WMgF6 [R-3] | r2SCAN+U | magnetic moment 0.25 μB per atom
ZnNb3Ti6 [P21/m] | r²SCAN | magnetic moment 0.00 μB per atom
VCs2Cl3F [Immm] | r2SCAN+U+rVV10 | magnetic moment 0.00 μB per atom
VAg2Cs2Te4 [C222] | r2SCAN+rVV10 | magnetic moment 0.11 μB per atom
C12H11Cl3N3Ru [P-1] | r2SCAN+rVV10 | magnetic moment 0.03 μB per atom
C7H4FeN2O6 [Pna21] | r2SCAN+rVV10 | magnetic moment 0.00 μB per atom
Ni4PdSe8 [C2/m] | r²SCAN | magnetic moment 0.00 μB per atom
MnCoNaSe3 [P21/m] | r²SCAN | magnetic moment 0.00 μB per atom
ZnCo5Ge3 [P63/mcm] | r²SCAN | magnetic moment 0.50 μB per atom
Sc2MnAlC [P4/mmm] | r²SCAN | magnetic moment 0.00 μB per atom
ZrNi2Sr2S5 [C2/m] | r²SCAN | magnetic moment 0.00 μB per atom
Co2LiRbBr8 [P-1] | r2SCAN+U+rVV10 | magnetic moment 0.00 μB per atom
PuCd2Rb2Te4 [C2/m] | r2SCAN+rVV10 | magnetic moment 0.00 μB per atom
CuCaSr3 [Pm-3m] | r²SCAN | magnetic moment 0.05 μB per atom
OsNaTeO6 [P312] | r²SCAN | magnetic moment 0.00 μB per atom
Al2NiTeO6 [C2/c] | r2SCAN+U | magnetic moment 0.00 μB per atom
GdNiGe2 [Cmcm] | r²SCAN | magnetic moment 0.00 μB per atom
Sn4IrNi3Ca2 [P-4m2] | r²SCAN | magnetic moment 0.00 μB per atom
ZnNiMn2N [P4/mmm] | r²SCAN | magnetic moment 0.00 μB per atom
NaPuO5As [C2/c] | r2SCAN+U | magnetic moment 0.50 μB per atom
YbLiFr2I6 [Fm-3m] | r2SCAN+rVV10 | magnetic moment 0.09 μB per atom
CuCoCr4S8 [F-43m] | r²SCAN | magnetic moment 0.59 μB per atom
Sc12ZnIn3 [P4/mmm] | r²SCAN | magnetic moment 0.42 μB per atom
RhMgGd4 [F-43m] | r²SCAN | magnetic moment 0.62 μB per atom